First-principles data

Formula & Space group & System & Method & Remark & Result \\
\hline
Ti2TaAl3 & Pmmm & - & MACE-MPA-0 (machine-learned potential) & - & volume 16.3 Å³/atom \\
ordered In0.5Ga0.5Te & - & 2D form & HSE03 & - & calculated band gap 2.01 eV \\
(11-20) CoFe surface & P-6m2, no. 187 & 8.6 Å film & SevenNet-0 (machine-learned potential) & - & surface energy 2.66 J/m2 \\
(10-10) LiMg2 surface & P-3m1, no. 164 & 8.2 Å film & PBE & - & work function 2.97 eV \\
(001) orthorhombic perovskite scandium aluminate surface & - & 7.5 Å film & PBE & - & surface energy 1.57 J/m2 \\
Li2PdAl & F-43m, no. 216 & neutral lithium-on-palladium antisite, 32-atom cell & WC & doubtful & density of states within about 0.4 eV of the Fermi level 0.364 states/eV per atom \\
(010) LiAuAsCl surface & Pmmn, no. 59 & 14.3 Å film & PBEsol & - & surface energy 0.46 J/m2 \\
full-Heusler MnRh2Ti & - & neutral rhodium vacancy, 32-atom cell, from the pure elements & PBEsol & - & formation energy 2.12 eV \\
(010) ordered W0.5Mo0.5 surface & Cmmm, no. 65 & 8.9 Å film & WC & doubtful: it includes the strain energy of another functional's geometry & surface energy 3.31 J/m2 \\
Ge2PbC3 & P3m1, no. 156 & - & PBEsol & - & density of states within about 0.4 eV of the Fermi level 0.210 states/eV per atom \\
Ta2NbP3 & - & film with its surfaces parallel to the (10-10) planes, about 10 Å thick ({11-20} on the underlying hexagonal axes) & r²SCAN+rVV10 & - & work function 4.22 eV \\
Ru2PtNi & P4mm & - & PBE & - & bulk modulus 257 GPa \\
ordered Hf0.25Zr0.75N & P-3m1, no. 164 & titanium replacing zirconium (site 1 of 3), 16.7% Ti & SCAN & - & density of states within about 0.4 eV of the Fermi level 0.264 states/eV per atom \\
In2AlGaO6 & Cm & - & r2SCAN & doubtful: it includes the strain energy of another functional's geometry & energy of mixing from InGaO3 and InAlO3 in the Cm structure -7.290 meV/atom \\
iron (Fe) & Fm-3m, no. 225 & substitutional copper, 1 in 27 & LDA & doubtful & density of states within about 0.4 eV of the Fermi level 1.580 states/eV per atom \\
TaVC & P3m1 & (11-20) surface, 4.5 Å film & PBEsol & - & surface energy 3.61 J/m2 \\